Relaxed structures from a DFT study of interstitial C near the interface of nitrided SiO2 on the polar faces of 4H-SiC

They can include metastable forms and reference structures, such as a clean host or a free molecule. Learned potentials proposed many of the starting structures, and made any amorphous part.

A periodic cell (C84H3N13O62Si122, charge -2), relaxed in r2SCAN:
284
Lattice="11.0972 0 0 -0.4268 11.089 0 -0.4669 -0.38 26.8402" pbc="T T T"
C 7.986 0.698 0.545
C 2.03 2.057 0.713
C 3.289 7.285 0.7
C 0.211 7.944 0.69
C 10.131 2.937 0.797
C 6.342 6.513 0.76
N 5.006 1.375 0.92
C 1.217 5.055 0.864
N 8.376 8.782 0.883
N 5.406 9.561 0.862
N 2.451 10.246 0.935
N 10.546 10.967 0.892
N 7.096 3.606 0.967
N 4.196 4.282 0.971
N 9.253 5.821 1.001
Si 9.732 1.131 1.317
Si 5.03 7.849 1.295
Si 1.997 8.547 1.342
Si 10.047 9.285 1.305
Si 7.104 10 1.265
Si 1.579 0.319 1.369
Si 6.681 1.901 1.361
Si 3.761 2.586 1.374
Si 0.766 3.33 1.435
Si 8.777 4.134 1.441
Si 5.844 4.773 1.446
Si 2.946 5.511 1.437
Si 8.052 7.073 1.415
Si 4.14 10.754 1.37
Si -0.156 6.247 1.476
C 1.581 0.375 3.247
C 9.685 1.131 3.209
C 6.711 1.853 3.242
C 4.998 7.768 3.199
C 1.997 8.492 3.227
C 10.128 9.235 3.206
C 7.129 10.025 3.181
C 4.143 10.731 3.247
C 3.715 2.588 3.261
C 0.749 3.329 3.292
C 8.833 4.085 3.298
C 5.859 4.825 3.305
C 2.885 5.56 3.296
C -0.116 6.283 3.318
C 7.984 7.053 3.28
Si 6.277 0.136 3.887
Si 3.288 0.865 3.903
Si 0.302 1.598 3.894
Si 8.409 2.349 3.898
Si 5.428 3.087 3.911
Si 2.455 3.826 3.927
Si 10.55 4.556 3.933
Si 7.561 5.327 3.936
Si 4.586 6.059 3.919
Si 1.595 6.783 3.923
Si 9.695 7.535 3.92
Si 6.704 8.293 3.873
Si 3.716 9.002 3.873
Si 0.725 9.734 3.883
Si 8.837 10.483 3.852
C 8.834 10.478 5.741
C 6.276 0.135 5.778
C 3.29 0.869 5.789
C 0.3 1.597 5.775
C 8.412 2.345 5.78
C 5.433 3.091 5.792
C 2.449 3.831 5.801
C 10.551 4.56 5.798
C 7.563 5.323 5.809
C 4.584 6.06 5.798
C 1.593 6.789 5.799
C 9.697 7.535 5.794
C 6.703 8.278 5.771
C 3.722 9 5.763
C 0.732 9.733 5.763
Si 1.58 0.358 6.413
Si 9.688 1.101 6.402
Si 6.708 1.854 6.425
Si 3.727 2.596 6.425
Si 0.735 3.324 6.42
Si 8.837 4.077 6.42
Si 5.857 4.824 6.437
Si 2.876 5.565 6.437
Si -0.122 6.295 6.432
Si 7.993 7.051 6.441
Si 5.002 7.783 6.432
Si 2.015 8.516 6.437
Si 10.123 9.263 6.426
Si 7.132 9.996 6.417
Si 4.142 10.722 6.423
C 1.585 0.355 8.287
C 9.684 1.099 8.274
C 6.703 1.857 8.306
C 3.733 2.598 8.297
C 0.738 3.312 8.283
C 8.825 4.076 8.278
C 5.854 4.819 8.317
C 2.881 5.561 8.306
C -0.132 6.267 8.277
C 8 7.046 8.324
C 5.003 7.773 8.313
C 2.012 8.519 8.298
C 10.131 9.271 8.286
C 7.128 9.992 8.299
C 4.14 10.724 8.312
Si -0.123 -0.122 8.941
Si 7.983 0.621 8.941
Si 4.996 1.358 8.946
Si 2.032 2.061 8.899
Si 10.093 2.828 8.872
Si 7.135 3.585 8.942
Si 1.166 5.074 8.915
Si 4.146 4.326 8.962
Si 9.285 5.795 8.958
Si 6.293 6.549 8.96
Si 3.282 7.287 8.985
Si 0.274 7.95 9.039
Si 8.44 8.778 8.973
Si 5.422 9.491 8.954
Si 2.425 10.21 8.958
C 10.08 2.815 10.72
C 1.19 4.961 10.746
C 0.954 7.593 10.737
C 7.969 0.644 10.843
C 4.993 1.357 10.841
C 2.056 2.006 10.759
C 7.125 3.571 10.835
C 9.265 5.699 10.832
C 6.35 6.525 10.85
C -0.489 8.001 10.776
C -0.137 -0.062 10.854
C 4.161 4.306 10.864
C 3.461 7.216 10.88
C 8.252 8.842 10.851
C 5.372 9.495 10.858
C 2.433 10.219 10.881
Si 0.743 3.261 11.157
Si 9.693 1.157 11.449
Si 6.687 1.872 11.449
Si 8.855 4.028 11.432
Si -0.093 6.263 11.444
Si 8.074 7.048 11.423
Si 1.579 0.351 11.509
Si 3.702 2.586 11.461
Si 5.878 4.818 11.474
Si 2.838 5.527 11.472
Si 5.086 7.727 11.504
Si 2.216 8.456 11.534
Si 9.918 9.39 11.529
Si 7.039 10.032 11.474
Si 4.122 10.732 11.472
C 0.735 3.3 12.885
C 6.68 1.89 13.328
C 8.024 7.064 13.302
C 9.713 1.182 13.363
C 3.69 2.608 13.38
C 8.904 4.049 13.363
C 5.914 4.835 13.4
C 2.837 5.499 13.429
C -0.11 6.259 13.435
C 5.003 7.729 13.441
C 2.011 8.5 13.418
C 10.091 9.359 13.442
C 7.096 10.029 13.375
C 4.137 10.721 13.377
C 1.59 0.416 13.508
Si 0.354 1.836 13.921
Si 8.402 2.374 13.94
Si 2.213 3.737 13.888
Si -0.365 4.393 13.878
Si 7.679 5.341 13.916
Si 9.705 7.588 13.92
Si 6.248 0.171 13.967
Si 3.325 0.891 14.016
Si 5.419 3.135 13.988
Si 4.563 5.97 14.048
Si 6.731 8.266 13.984
Si 3.72 8.99 13.969
Si 8.792 10.575 13.99
Si 1.58 6.734 14.06
Si 0.725 9.751 14.067
C 0.74 3.312 15.205
O 7.959 5.456 15.545
H 6.766 8.253 15.468
O 8.365 2.223 15.59
O 3.541 8.943 15.604
O 8.527 10.767 15.631
N 6.282 0.427 15.721
O 3.617 0.98 15.654
O 4.561 5.699 15.706
N 9.539 7.771 15.665
N 5.359 3.115 15.764
N 0.761 9.432 15.834
N 1.649 6.798 15.871
Si 7.899 0.789 16.211
Si 5.037 1.48 16.3
H 0.727 3.306 16.295
Si 2.158 8.438 16.288
Si 9.006 6.326 16.417
Si 5.008 4.51 16.727
O 10.367 5.444 16.731
Si -0.599 8.768 16.693
Si 0.625 6.263 17.173
O 6.123 5.172 17.726
O 0.04 7.685 17.746
O 7.9 0.912 17.798
O 3.914 3.956 17.849
O 8.24 6.773 17.751
O 2.59 8.434 17.835
O 9.773 9.684 17.831
O 4.893 1.531 17.927
Si 6.89 6.351 18.508
O 1.174 5.663 18.615
O 5.974 7.682 18.692
O 0.296 0.651 18.829
Si 3.997 2.613 18.759
O 2.517 2.012 19.005
Si 10.018 10.47 19.207
Si 7.626 0.397 19.285
O 6.038 10.346 19.345
Si 2.477 8.861 19.364
O 2.094 10.435 19.412
Si 1.729 0.749 19.582
Si 5.546 8.837 19.741
O 9.015 -0.226 19.789
O 7.441 5.814 19.93
Si 0.69 6.388 20.017
O 3.958 8.776 20.003
O 10.147 6.225 20.125
O 1.443 7.847 20.113
O 7.411 1.734 20.17
O 4.638 2.831 20.225
O -0.379 9.81 20.559
Si 8.807 5.531 20.748
O 8.929 3.9 20.88
O 6.236 8.442 21.146
O 1.401 0.874 21.183
Si 7.924 2.715 21.36
O 1.192 5.657 21.387
Si 5.132 2.623 21.743
Si 0.204 10.671 21.827
O 6.553 3.387 21.929
O 5.437 1.077 22.151
O 8.568 6.15 22.214
O 7.591 10.432 22.158
O 8.664 1.84 22.511
Si 6.606 9.207 22.502
O 10.52 0.028 22.781
O 3.984 3.119 22.753
O 1.263 9.905 22.79
Si 8.968 0.326 23.01
Si 1.288 5.784 22.99
O 5.306 9.811 23.243
O 2.337 6.926 23.442
Si 5.281 0.241 23.529
O 1.833 4.376 23.539
Si 7.73 6.615 23.492
O 7.339 8.17 23.457
O 6.396 5.711 23.662
O -0.104 6.121 23.728
O 3.718 0.229 23.857
Si 3.182 3.663 24.037
Si 2.035 10.361 24.15
O 8.614 0.001 24.572
O 4.587 7.32 24.668
O 6.142 0.868 24.769
O 4.2 4.683 24.771
Si 5.296 5.867 24.828
O 8.637 6.533 24.805
Si 2.99 7.525 24.788
O 2.577 9.062 24.918
O 1.504 0.135 25.111
O 2.644 2.533 25.059
Si 10.126 6.045 25.099
O -0.053 2.157 25.204
O 8.273 2.358 25.342
O 9.977 4.461 25.447
Si 7.599 0.859 25.524
Si 1.423 1.652 25.687
Si 9.734 2.905 25.827
O 2.537 6.702 26.115
O -0.284 7.141 26.112
O 6.126 5.874 26.202
H 0.796 4.682 26.614

A periodic cell (C84H3N13O62Si122, charge -2), relaxed in r2SCAN:
284
Lattice="11.0972 0 0 -0.4268 11.089 0 -0.4669 -0.38 26.8402" pbc="T T T"
C 7.975 0.706 0.527
C 2.016 2.066 0.698
C 6.332 6.521 0.747
C 3.28 7.291 0.681
C 0.201 7.954 0.673
C 10.12 2.945 0.784
C 1.207 5.066 0.842
N 5.399 9.566 0.838
N 4.998 1.385 0.894
N 7.088 3.619 0.947
N 4.189 4.291 0.947
N 8.367 8.784 0.859
N 2.44 10.254 0.911
N 10.53 10.974 0.872
N 9.241 5.829 0.985
Si 7.098 10.004 1.24
Si 1.565 0.327 1.344
Si 9.718 1.137 1.299
Si 6.671 1.914 1.336
Si 3.753 2.597 1.349
Si 5.022 7.855 1.273
Si 1.986 8.555 1.315
Si 10.034 9.291 1.284
Si 4.132 10.762 1.341
Si 0.756 3.342 1.415
Si 8.767 4.143 1.427
Si 5.835 4.782 1.432
Si 2.939 5.517 1.415
Si 8.041 7.08 1.401
Si -0.169 6.255 1.457
C 1.565 0.384 3.217
C 9.669 1.137 3.191
C 6.704 1.869 3.212
C 3.707 2.6 3.233
C 4.99 7.772 3.176
C 1.982 8.495 3.197
C 10.113 9.24 3.186
C 7.128 10.027 3.154
C 4.139 10.738 3.215
C 0.739 3.345 3.271
C 8.823 4.094 3.287
C 5.848 4.831 3.292
C 2.88 5.562 3.272
C -0.133 6.289 3.297
C 7.973 7.06 3.27
Si 6.288 0.149 3.839
Si 3.705 9.003 3.835
Si 0.709 9.741 3.846
Si 8.83 10.489 3.84
Si 3.278 0.878 3.861
Si 0.284 1.616 3.86
Si 8.398 2.358 3.885
Si 5.417 3.091 3.897
Si 2.447 3.831 3.911
Si 10.539 4.565 3.921
Si 7.548 5.332 3.925
Si 4.575 6.066 3.905
Si 1.582 6.776 3.883
Si 9.682 7.542 3.905
Si 6.691 8.302 3.858
C 6.312 0.152 5.704
C 3.281 0.878 5.732
C 0.276 1.625 5.729
C 1.575 6.765 5.747
C 3.704 8.999 5.717
C 0.712 9.736 5.721
C 8.833 10.481 5.743
C 8.404 2.358 5.773
C 5.422 3.093 5.783
C 2.442 3.833 5.79
C 10.54 4.571 5.795
C 7.548 5.328 5.801
C 4.571 6.066 5.788
C 9.681 7.539 5.787
C 6.686 8.287 5.764
Si 1.552 0.387 6.331
Si 1.986 8.487 6.347
Si 4.186 10.744 6.303
Si 9.683 1.115 6.393
Si 6.701 1.858 6.418
Si 3.716 2.589 6.418
Si 0.729 3.333 6.413
Si 8.827 4.086 6.413
Si 5.84 4.825 6.431
Si 2.866 5.566 6.426
Si -0.131 6.304 6.413
Si 7.969 7.056 6.427
Si 4.978 7.796 6.425
Si 10.118 9.263 6.412
Si 7.122 10.006 6.412
C 4.227 10.758 8.106
C 1.54 0.38 8.169
C 1.964 8.482 8.187
C 9.685 1.108 8.272
C 6.697 1.863 8.307
C 3.718 2.594 8.298
C 0.736 3.326 8.292
C 8.821 4.092 8.282
C 5.836 4.824 8.316
C 2.869 5.583 8.306
C -0.136 6.308 8.29
C 7.971 7.051 8.317
C 4.973 7.791 8.316
C 10.115 9.262 8.307
C 7.117 9.997 8.307
Si 2.481 10.247 8.611
Si -0.103 -0.101 8.931
Si 7.977 0.629 8.943
Si 4.966 1.324 8.949
Si 2.034 2.029 8.909
Si 10.094 2.838 8.873
Si 7.122 3.587 8.943
Si 1.162 5.089 8.901
Si 9.264 5.81 8.938
Si 0.308 8.035 8.942
Si 4.125 4.326 8.96
Si 6.252 6.559 8.955
Si 3.256 7.351 8.983
Si 8.406 8.786 8.952
Si 5.358 9.523 8.974
C 2.937 10.284 10.212
C 10.089 2.841 10.726
C 7.99 0.64 10.848
C 2.033 2.035 10.783
C 7.145 3.602 10.84
C 1.164 5.094 10.77
C 9.271 5.804 10.842
C -0.116 -0.082 10.852
C 5.021 1.388 10.866
C 4.136 4.325 10.872
C 6.269 6.547 10.852
C 3.259 7.296 10.908
C 0.299 8.009 10.87
C 8.445 8.78 10.851
C 5.482 9.482 10.894
Si 0.74 3.317 11.183
Si 9.704 1.147 11.446
Si 8.867 4.069 11.442
Si 7.99 7.055 11.445
Si 6.702 1.878 11.468
Si 3.707 2.571 11.481
Si 5.859 4.821 11.481
Si 2.845 5.548 11.51
Si -0.117 6.276 11.493
Si 4.985 7.78 11.512
Si 10.152 9.285 11.488
Si 7.151 9.997 11.489
C 2.284 10.202 11.51
Si 4.134 10.713 11.473
Si 1.523 0.417 11.693
Si 1.951 8.459 11.673
C 0.732 3.312 12.915
C 6.7 1.884 13.349
C 8.004 7.057 13.319
C 9.728 1.179 13.356
C 3.689 2.594 13.408
C 8.901 4.055 13.368
C 5.902 4.827 13.405
C 4.975 7.722 13.446
C 10.133 9.308 13.422
C 7.147 10.013 13.39
C 2.826 5.487 13.462
C -0.128 6.246 13.466
C 4.2 10.709 13.462
C 1.957 8.406 13.553
C 1.548 0.446 13.688
Si 8.415 2.365 13.942
Si 2.216 3.726 13.917
Si -0.378 4.39 13.914
Si 7.658 5.33 13.93
Si 6.288 0.155 14.008
Si 0.342 1.856 13.997
Si 5.426 3.12 14.001
Si 9.685 7.578 13.975
Si 6.707 8.267 13.99
Si 3.699 8.983 14
Si 8.832 10.56 13.974
Si 3.354 0.866 14.068
Si 4.555 5.966 14.063
Si 1.562 6.685 14.163
Si 0.723 9.731 14.16
C 0.711 3.356 15.239
H 6.731 8.244 15.474
O 8.436 2.222 15.595
O 7.933 5.445 15.559
O 3.519 8.893 15.645
O 8.618 10.763 15.625
O 3.68 0.983 15.707
O 4.564 5.692 15.718
N 9.52 7.749 15.704
N 6.369 0.432 15.764
N 5.402 3.114 15.776
N 1.616 6.722 15.948
N 0.744 9.39 15.922
Si 7.987 0.784 16.225
Si 5.109 1.475 16.329
H 0.69 3.356 16.328
Si 2.143 8.375 16.331
Si 8.97 6.303 16.45
Si 5.008 4.497 16.735
O 10.315 5.411 16.785
Si -0.619 8.733 16.757
Si 0.582 6.211 17.237
O 8.006 0.899 17.815
O 3.897 3.933 17.833
O 6.102 5.16 17.756
O 8.201 6.773 17.771
O -0.001 7.637 17.806
O 2.587 8.34 17.876
O 9.727 9.643 17.882
O 4.965 1.546 17.958
Si 6.856 6.349 18.533
O 1.14 5.612 18.668
O 5.936 7.677 18.7
O 0.281 0.625 18.832
Si 4.003 2.598 18.753
O 2.532 1.96 18.967
Si 10.001 10.454 19.239
Si 7.642 0.397 19.29
O 6.049 10.346 19.324
Si 2.47 8.824 19.386
O 2.067 10.391 19.383
Si 1.728 0.717 19.561
Si 5.538 8.848 19.742
O 9.013 -0.226 19.848
O 7.414 5.824 19.957
O 3.953 8.795 20.029
Si 0.668 6.369 20.053
O 7.395 1.736 20.163
O 4.603 2.848 20.231
O 10.124 6.232 20.154
O 1.443 7.816 20.155
O -0.379 9.79 20.578
Si 8.784 5.534 20.764
O 8.906 3.904 20.883
O 6.245 8.454 21.139
O 1.418 0.854 21.165
Si 7.904 2.715 21.357
O 1.167 5.62 21.41
Si 5.107 2.628 21.741
Si 0.207 10.669 21.828
O 6.532 3.383 21.928
O 5.405 1.078 22.14
O 8.554 6.15 22.232
O 7.58 10.435 22.181
O 8.649 1.843 22.508
Si 6.593 9.21 22.505
O 10.522 0.048 22.772
O 3.962 3.129 22.754
O 1.259 9.903 22.797
Si 8.969 0.334 23.01
Si 1.269 5.781 23.006
O 5.281 9.81 23.228
O 2.322 6.93 23.433
Si 5.266 0.242 23.519
Si 7.708 6.616 23.502
O 7.31 8.17 23.468
O 1.811 4.382 23.58
O 6.379 5.704 23.657
O -0.126 6.134 23.727
O 3.708 0.233 23.871
Si 3.169 3.664 24.045
Si 2.027 10.362 24.156
O 8.629 0.013 24.576
O 6.143 0.866 24.748
O 4.574 7.318 24.659
O 4.19 4.68 24.779
Si 5.282 5.865 24.823
O 8.613 6.539 24.816
Si 2.979 7.526 24.776
O 2.569 9.063 24.921
O 1.486 0.135 25.109
O 2.639 2.524 25.058
Si 10.105 6.053 25.095
O -0.066 2.164 25.189
O 8.258 2.369 25.33
O 9.963 4.467 25.436
Si 7.595 0.866 25.511
Si 1.407 1.655 25.676
Si 9.721 2.912 25.814
O 2.524 6.698 26.099
O -0.298 7.151 26.099
O 6.12 5.879 26.192
H 0.787 4.695 26.593

A periodic cell (C84H3N13O62Si122, charge -2), relaxed in r2SCAN:
284
Lattice="11.0972 0 0 -0.4268 11.089 0 -0.4669 -0.38 26.8402" pbc="T T T"
C 7.979 0.707 0.532
C 2.019 2.067 0.703
C 6.335 6.522 0.75
C 3.281 7.292 0.684
C 0.202 7.955 0.677
C 10.122 2.946 0.788
C 1.209 5.066 0.847
N 5.401 9.568 0.846
N 5 1.385 0.901
N 8.369 8.787 0.867
N 2.443 10.256 0.919
N 10.535 10.976 0.879
N 7.09 3.618 0.953
N 4.191 4.291 0.952
N 9.242 5.83 0.988
Si 7.099 10.007 1.247
Si 9.721 1.139 1.304
Si 6.674 1.913 1.343
Si 5.023 7.856 1.276
Si 1.988 8.556 1.322
Si 10.038 9.293 1.29
Si 4.134 10.764 1.349
Si 1.569 0.329 1.352
Si 3.755 2.596 1.355
Si 0.758 3.342 1.42
Si 8.769 4.144 1.429
Si 5.837 4.782 1.434
Si 2.941 5.518 1.418
Si 8.043 7.081 1.403
Si -0.167 6.256 1.458
C 1.57 0.386 3.227
C 9.674 1.139 3.197
C 6.706 1.868 3.222
C 3.708 2.599 3.241
C 4.993 7.774 3.18
C 1.986 8.498 3.206
C 10.117 9.243 3.193
C 7.128 10.03 3.164
C 4.141 10.739 3.224
C 0.74 3.344 3.277
C 8.824 4.095 3.289
C 5.85 4.833 3.295
C 2.882 5.563 3.274
C -0.131 6.291 3.298
C 7.976 7.062 3.272
Si 3.71 9.007 3.843
Si 8.833 10.492 3.845
Si 6.284 0.148 3.855
Si 3.282 0.877 3.874
Si 0.289 1.615 3.872
Si 8.4 2.36 3.888
Si 5.42 3.094 3.9
Si 2.449 3.833 3.913
Si 10.54 4.567 3.922
Si 7.55 5.334 3.926
Si 4.577 6.067 3.907
Si 1.584 6.777 3.885
Si 9.686 7.544 3.907
Si 6.694 8.303 3.862
Si 0.714 9.743 3.857
C 6.299 0.149 5.73
C 0.284 1.622 5.745
C 1.578 6.766 5.748
C 3.713 9.002 5.728
C 0.721 9.739 5.736
C 8.835 10.486 5.746
C 3.287 0.879 5.751
C 8.405 2.36 5.774
C 5.424 3.096 5.784
C 2.443 3.835 5.79
C 10.539 4.575 5.794
C 7.55 5.332 5.801
C 4.574 6.068 5.789
C 9.685 7.544 5.788
C 6.69 8.288 5.765
Si 4.171 10.739 6.346
Si 1.565 0.386 6.36
Si 9.684 1.119 6.397
Si 6.702 1.861 6.417
Si 3.717 2.596 6.418
Si 0.728 3.341 6.412
Si 8.826 4.091 6.414
Si 5.843 4.828 6.432
Si 2.869 5.566 6.426
Si -0.129 6.308 6.414
Si 7.975 7.059 6.428
Si 4.985 7.794 6.428
Si 2 8.484 6.353
Si 10.121 9.269 6.416
Si 7.126 10.006 6.414
C 1.561 0.39 8.212
C 1.991 8.468 8.184
C 4.187 10.745 8.179
C 9.684 1.115 8.272
C 6.697 1.864 8.302
C 3.719 2.599 8.294
C 0.728 3.344 8.285
C 8.819 4.099 8.281
C 5.839 4.825 8.314
C 2.875 5.571 8.302
C -0.132 6.319 8.287
C 7.978 7.056 8.314
C 4.984 7.789 8.317
C 10.124 9.276 8.306
C 7.122 9.999 8.305
Si 2.453 10.218 8.702
Si -0.105 -0.087 8.948
Si 7.978 0.631 8.944
Si 4.977 1.339 8.936
Si 2.017 2.068 8.904
Si 10.088 2.848 8.875
Si 7.12 3.591 8.944
Si 1.164 5.102 8.905
Si 9.27 5.818 8.94
Si 0.322 8.048 8.946
Si 4.131 4.323 8.964
Si 6.264 6.557 8.958
Si 3.271 7.316 8.992
Si 8.418 8.788 8.956
Si 5.391 9.512 8.982
C 2.761 9.903 10.353
C 10.073 2.856 10.724
C 7.969 0.638 10.842
C 4.958 1.323 10.838
C 1.999 2.097 10.764
C 7.127 3.584 10.838
C 1.163 5.12 10.77
C 9.285 5.817 10.84
C 6.289 6.535 10.85
C 8.452 8.787 10.849
C -0.149 -0.051 10.853
C 4.142 4.294 10.87
C 3.294 7.228 10.914
C 0.326 8.056 10.86
C 5.468 9.475 10.895
Si 0.716 3.36 11.183
Si 9.675 1.165 11.447
Si 8.856 4.078 11.443
Si 8.003 7.06 11.445
Si 6.662 1.848 11.455
Si 3.683 2.555 11.476
Si 5.856 4.812 11.482
Si 2.857 5.524 11.518
Si -0.097 6.318 11.494
Si 4.995 7.75 11.511
Si 2.032 8.573 11.534
Si 10.166 9.306 11.49
Si 7.144 9.992 11.486
Si 4.065 10.674 11.507
Si 1.441 0.539 11.719
C 2.232 10.409 11.655
C 0.718 3.327 12.915
C 6.679 1.874 13.336
C 8.013 7.061 13.316
C 9.711 1.193 13.353
C 3.679 2.587 13.398
C 8.894 4.064 13.365
C 5.902 4.821 13.402
C 4.991 7.708 13.444
C 10.142 9.319 13.412
C 7.152 10.01 13.383
C 2.831 5.475 13.46
C -0.12 6.264 13.456
C 1.994 8.413 13.492
C 4.207 10.681 13.474
C 1.516 0.483 13.719
Si 8.396 2.373 13.933
Si 2.207 3.728 13.916
Si -0.382 4.413 13.911
Si 7.655 5.337 13.929
Si 6.288 0.14 14.008
Si 0.319 1.881 14.016
Si 5.414 3.115 13.994
Si 9.694 7.591 13.967
Si 6.714 8.264 13.989
Si 3.71 8.961 14.003
Si 8.837 10.566 13.967
Si 3.342 0.854 14.05
Si 4.558 5.96 14.06
Si 1.58 6.702 14.133
Si 0.751 9.735 14.115
C 0.696 3.38 15.241
H 6.74 8.248 15.473
O 8.415 2.231 15.585
O 7.929 5.458 15.556
O 3.54 8.867 15.646
O 8.619 10.774 15.617
O 3.682 0.976 15.691
O 4.569 5.689 15.716
N 9.523 7.763 15.694
N 6.368 0.428 15.761
N 5.395 3.109 15.769
N 1.62 6.717 15.93
N 0.765 9.38 15.887
Si 7.984 0.789 16.218
Si 5.103 1.469 16.32
H 0.677 3.384 16.33
Si 2.153 8.364 16.315
Si 8.968 6.321 16.445
Si 5.011 4.493 16.731
Si -0.598 8.743 16.735
O 10.307 5.423 16.78
Si 0.584 6.215 17.22
O 8.008 0.904 17.809
O 3.903 3.933 17.834
O 6.108 5.156 17.751
O 8.194 6.791 17.764
O 0.008 7.643 17.79
O 2.589 8.333 17.866
O 9.76 9.661 17.862
O 4.96 1.54 17.95
Si 6.854 6.352 18.527
Si 4.004 2.595 18.748
O 1.138 5.615 18.657
O 5.924 7.672 18.701
O 0.267 0.649 18.85
O 2.531 1.964 18.965
Si 10.004 10.457 19.232
Si 7.641 0.389 19.278
O 6.04 10.347 19.309
Si 2.463 8.827 19.37
O 2.05 10.392 19.357
Si 1.725 0.722 19.558
Si 5.529 8.851 19.734
O 9.003 -0.255 19.831
O 7.416 5.828 19.95
Si 0.668 6.371 20.041
O 3.944 8.808 20.023
O 10.124 6.233 20.147
O 1.439 7.82 20.146
O 7.403 1.725 20.162
O 4.605 2.837 20.229
O -0.379 9.796 20.575
Si 8.785 5.531 20.755
O 8.908 3.9 20.869
O 6.236 8.464 21.133
O 1.436 0.848 21.169
Si 7.909 2.711 21.349
O 1.167 5.628 21.404
Si 5.112 2.623 21.739
Si 0.212 10.669 21.827
O 6.537 3.38 21.921
O 5.412 1.075 22.144
O 8.557 6.135 22.229
O 7.583 10.439 22.18
O 8.654 1.847 22.507
Si 6.595 9.212 22.499
O 10.526 0.053 22.769
O 3.971 3.126 22.755
O 1.257 9.9 22.802
Si 8.973 0.337 23.008
Si 1.273 5.782 23
O 5.289 9.808 23.236
O 2.327 6.928 23.434
Si 5.269 0.24 23.523
Si 7.712 6.613 23.495
O 7.318 8.166 23.453
O 1.816 4.381 23.569
O 6.381 5.705 23.659
O -0.119 6.134 23.729
O 3.711 0.23 23.872
Si 3.173 3.665 24.042
Si 2.028 10.361 24.157
O 8.633 0.017 24.576
O 4.577 7.319 24.666
O 6.144 0.866 24.754
O 4.191 4.682 24.779
Si 5.284 5.866 24.825
O 8.617 6.541 24.811
Si 2.98 7.525 24.779
O 2.569 9.062 24.925
O 1.491 0.136 25.114
O 2.64 2.528 25.059
Si 10.108 6.055 25.094
O -0.063 2.165 25.194
O 8.26 2.371 25.335
O 9.966 4.469 25.441
Si 7.598 0.867 25.512
Si 1.411 1.656 25.679
Si 9.724 2.913 25.816
O 2.524 6.699 26.103
O -0.298 7.153 26.103
O 6.122 5.877 26.195
H 0.788 4.693 26.597
